First-principles data

According to HSE06+D3(BJ), CsVBr3 in P63/mmc (+3% biaxial strain in the (10-10) plane) (remark: not the ground state) has a calculated electronic band gap of 3.34 eV.
At the SCAN level, Ta2ZnPb in #47 shows a calculated electronic band gap of 0.00 eV.
According to GGA-PBEsol, Fe2CoNiB4 in #6 ([100]–[010] shear strain: +1.2%) has a calculated electronic band gap of 0.00 eV.
At the HSEsol level, a free-standing 2D crystal of WMoSe4 shows a calculated electronic band gap of 1.99 eV.